| Formula | Case | Functional | Remark | Result |
|---|---|---|---|---|
| bare monoclinic-phase HfO2 (001) substrate | C atom (bonded to 3 H and Al; one of 2 alike) of intact adsorbed AlMe2Cl, at a coverage of 0.95/nm² | r²SCAN ΔSCF on r²SCAN+rVV10 geometries | its lab check passed, but had no case like this; the surface is metastable, as it has a lower form; a bond of the surface opens | C 1s BE (vs. E_vac of the adsorbate-free surface, one-point calibration to experiment) 288.34 eV |
| OH-terminated α-cristobalite SiO2(101) with 4.9 single Si-OH groups per nm² | band of the antisymmetric In-C stretch of CH3 bonded to In (mixed with the bend of OH bonded to In and Si; one mode per cell) at the reacting site after the step O-SiMe3* + InMe3 → O-InMe2* + SiMe4 (earlier: SiMe3(NMe2) binds at O-H and loses NMe2 as HNMe2), computational cell 1.6 nm² in area | rev-vdW-DF2 | the product may have lower forms | ⟨d⟩ of the stretching bonds 2.149 Å |